Calculated properties

SG4 predicts that a (100) film of YZnSn2 (about 9 Å thick) has a DOS within ~0.2 eV of EF of 0.524 states/eV per atom.
DFT-PBEsol predicts that the neutral barium vacancy (V_Ba) in barium tin zinc antimonide BaSnZnSb2 in Cc (30-atom cell) (remark: doubtful) has a DOS within ~0.4 eV of EF of 0.213 states/eV per atom.
MS-B86bl predicts that neutral rhodium on the aluminum site (Rh_Al) in intermetallic RhCoAl2 in Fm-3m (32-atom cell) has a DOS within ~0.4 eV of EF of 0.446 states/eV per atom.
DFT-PBEsol gives the neutral platinum vacancy (V_Pt) (next to 2 Ga, 8 Pt and 2 Y) in intermetallic YPt6Ga in P4/mmm (32-atom cell) a DOS within ~0.4 eV of EF of 0.568 states/eV per atom.
DFT-r2SCAN gives a neutral Mo-on-Ti antisite (site 4 of 4) in Ti5Mo3 in Pmm2 (32-atom cell) a DOS within ~0.4 eV of EF of 1.325 states/eV per atom.
DFT-HSE06 gives PtNi2B in Cmcm a cell volume per atom of 10.4 Å³ per atom.
DFT (LDA) gives tin on the gallium site (Sn_Ga) (site 5 of 7) in Ga7P3As3Sb in R3m (1 in 21) (remark: doubtful: it includes the strain energy of another functional's geometry) a substitutional energy of 1.41 eV.
DFT-r2SCAN predicts that a neutral Nb-on-V antisite in NbV2Ga2 in P4/mbm (30-atom cell) has a mean outward displacement of first-shell atoms from the defect site of 0.060 angstrom and a greatest distance moved by any host atom of 0.092 angstrom.
DFT-HSE06 gives the (010) CsSnFBr2 surface in P2_1/m (10.9 Å film) a VBM depth below vacuum of 5.48 eV.
DFT-PBEsol predicts that neutral cadmium on the zinc site (Cd_Zn) (site 3 of 5) in CdZn5SeTe5 in Cm (36-atom cell) has a mean outward displacement of first-shell atoms from the defect site of 0.138 angstrom and a greatest distance moved by any host atom of 0.173 angstrom.
DFT-r2SCAN gives rhenium on the manganese site (Re_Mn) in intermetallic Mn2Al in I4/mmm (1 in 18) a DOS within ~0.4 eV of EF of 0.769 states/eV per atom.
DFT-r2SCAN predicts that the (11-20) surface plane of barium gold phosphide Ba2AuP in R-3m (4.6 Å film) has a surface formation energy of 0.53 J m-2.